crystal  space group  case  functional  result
Ga3Y  Pm-3m  -  LDA+U  mean density of states in a window of roughly ±0.4 eV centred on EF 0.357 states/eV per atom
GaInLu2O6  P-3m1  -  MACE-MPA-0+D3(BJ) (machine-learned potential)  mean atomic volume 13.4 Å3/atom
W6Mo  Fmmm  +2% biaxial strain in the (010) plane  r2SCAN meta-GGA  mean atomic volume 16.1 Å3/atom
Au4PbSnP4  Amm2  -2.25% biaxial strain in the (001) plane  DFT (PBE)  strain energy 11.83 meV per atom; average in-plane normal stress (+ tensile, − compressive) -4.132 GPa
tetragonal rutile vanadium dioxide  -  -  DFT-LDA  magnetic moment 0.28 μB per atom
ordered Cd0.5Zn0.5O  P3m1  -  DFT (PBEsol)  energy difference relative to the monoclinic Cm structure (form 1) 15.96 meV per atom
Cd6S4SeTe  P3m1  -  PET-OMat-S (machine-learned potential)  elastic tensor component C44 13.70 GPa
strontium orthotellurate (Sr3TeO6)  R-3  -  LDA+U  me* 0.45 mₑ